DFT results

r2SCAN run on rhombohedral Sr2CoGe (space group R3m, no. 160), +2% strain applied along the [0001] axis finished: ⟨ε⊥⟩ = -0.120 %
r2SCAN run on rhombohedral In4NAs2Sb (space group R3m, no. 160), -1% strain applied along the [0001] axis finished: ⟨ε⊥⟩ = 0.293 %
r2SCAN run on hexagonal Y3PdIn5 (space group P-62m, no. 189), -1.5% strain applied along the [1-100] axis finished: ⟨ε⊥⟩ = 0.428 %
HSE06 run on Cd4SSe2Te (space group P-4m2), -1% uniaxial strain along [001] finished: ⟨ε⊥⟩ = 0.389 %
HSE06 run on rhombohedral Mg2HfGeO6 (space group R3, no. 146), +1.2% strain applied along the [0001] axis finished: ⟨ε⊥⟩ = -0.210 %
r2SCAN+rVV10 run on trigonal SrPbZn2O2S2 (space group P3m1, no. 156), +2.4% strain applied along the [11-20] axis finished: ⟨ε⊥⟩ = -0.820 %
r2SCAN run on tetragonal PtCo3Al4 (space group P4/mmm, no. 123), +0.75% strain applied along the [110] axis finished: ⟨ε⊥⟩ = -0.194 %
r2SCAN run on tetragonal InGa2 (space group I4/mmm, no. 139), +1% strain applied along the [100] axis (remark: doubtful: the k-mesh, or the interpolation on it, may be too coarse) finished: ⟨ε⊥⟩ = -0.282 %
PBEsol run on tetragonal MnPt7Si2 (space group I4/mmm, no. 139), -3% strain applied along the [001] axis finished: ⟨ε⊥⟩ = 1.115 %
r2SCAN+D3(BJ) run on hexagonal NbSe2 (space group P63mc, no. 186), -1% strain applied along the [11-20] axis finished: ⟨ε⊥⟩ = 0.310 %
HSE06+D3 run on TlGaSSe (space group P3m1), +2.25% uniaxial strain along [1-100] finished: ⟨ε⊥⟩ = -0.627 %
HSE06 run on K2SrTa2O7 (space group I4/mmm), -1% uniaxial strain along [110] finished: ⟨ε⊥⟩ = 0.292 %
r2SCAN run on rhombohedral In2Al3N3P2 (space group R3m, no. 160), +3% strain applied along the [0001] axis finished: ⟨ε⊥⟩ = -0.736 %
HSE06+D3 run on Sn2PtS3Se3 (space group P3m1), -1% uniaxial strain along [1-100] finished: ⟨ε⊥⟩ = 0.333 %
r2SCAN run on rhombohedral In3GaBSb5 (space group R3m, no. 160), -1% strain applied along the [0001] axis finished: ⟨ε⊥⟩ = 0.253 %
r2SCAN run on In3GaSb4 (space group I-42m), -2% uniaxial strain along [110] finished: ⟨ε⊥⟩ = 0.555 %